Computed values

compound	case	method	remark	result
unpassivated θ-TaN(0001), Ta-terminated	ordered monolayer of the carboxylic acid C5H10O2 (R-COOH → RCOO* + ½ H2, R = butyl), 4.48 molecules/nm², 1 per cell	BEEF-vdW on rev-vdW-DF2 geometries	this kind of calculation missed its lab check; such changes were mostly too negative; a carboxylate has bent over, and binds through its carbon too	coating-induced work function change -2.28 eV
In-site As near the HfO2/InAs(001) interface with indium-terminated InAs	6.7 Å into the InAs from interface 2, the lower cation-terminated (001) face of InAs against HfO2, at a site bonded to 4 As	HSE	one site in one model; one charge is only metastable; this method missed its lab check	+1/0 trap level above the valence band edge of amorphous HfO2 2.65 eV; energy from the +1/0 transition level up to the amorphous HfO2 CBM 2.90 eV